At the HSE06+D3(BJ) level, Hf3STe5 (P3m1) (remark: doubtful: it includes the strain energy of another functional's geometry) shows a ΔHf of -1.10 eV/atom. According to WC, LuCoAl4 (Cmcm) (remark: doubtful: it includes the strain energy of another functional's geometry) has a ΔHf of -0.49 eV/atom. At the HSE06+D3 level, WSSe (P3m1) (P3m1 order with 20% unlike pairs) shows a density ρ of 8.539 g/cc, a mean nearest-neighbour (NN) spacing of 2.435 Å, an a of 3.205 Å and a unit cell dimension c of 19.34 Å. At the DFT (PBEsol) level, WGe2 (tungsten digermanide) (I4/mmm) shows a density of electronic states g(E) within roughly 0.2 eV on either side of the Fermi level of 0.283 states/eV per atom and a mean carrier speed at the Fermi energy of 4.623 10⁵ m/s.